Calculations on NbLuO4 [Pban] with TPSS (remark: doubtful: it includes the strain energy of another functional's geometry) yield a heat of formation of -3.19 eV per atom.